According to transition-state theory on RPBE, a single Sb adatom at an A step (with a square microfacet) of Co(0001) (remark: the same calculation in r2SCAN+rVV10 missed its lab check on barriers) has a per-path rate constant for hopping along the foot of the step at 25 °C of 4.5e+06 s⁻¹, a per-path rate constant for hopping along the foot of the step at 100 °C of 6.3e+07 s⁻¹, a per-path rate constant for hopping along the foot of the step at 250 °C of 1.3e+09 s⁻¹ and a per-path rate constant for hopping along the foot of the step at 400 °C of 6.8e+09 s⁻¹.
According to transition-state theory on RPBE with r2SCAN+rVV10's prefactor, a single Zn adatom at an A step (with a square microfacet) of Cu(111) (remark: the same calculation in r2SCAN+rVV10 missed its lab check on barriers) has a per-path rate constant for hopping along the foot of the step at 25 °C of 1.1e+09 s⁻¹, a per-path rate constant for hopping along the foot of the step at 100 °C of 5.4e+09 s⁻¹, a per-path rate constant for hopping along the foot of the step at 250 °C of 3.5e+10 s⁻¹ and a per-path rate constant for hopping along the foot of the step at 400 °C of 9.7e+10 s⁻¹.